DFT results

With rev-vdW-DF2, we obtain for H2O on C2H5/Ru(10-15) at a precoverage of 5.9 C2H5/nm² (supercell area of 1.35 nm²) (remark: the layer has a lower arrangement that the search missed; the search may have missed a lower arrangement of the layer) a longest O–H bond in the adsorbed species of 0.99 Å. With rev-vdW-DF2, we obtain for H2O2 adsorbed on Mo(110) precovered with 4.5 N(CH3)2 per nm² (1.12 nm² cell) a longest O–H bond in the adsorbed species of 1.00 Å and an internal O-O bond length of the adsorbate of 1.47 Å.